DFT results

* VFeB2 (Amm2): GGA-PBE (remark: without LO-TO splitting) ω_max(Γ) 798 cm-1
* monoclinic CoCu₄ (C2/m): MACE-MPA-0 (machine-learned potential) (remark: without LO-TO splitting) ω_max(Γ) 223 cm-1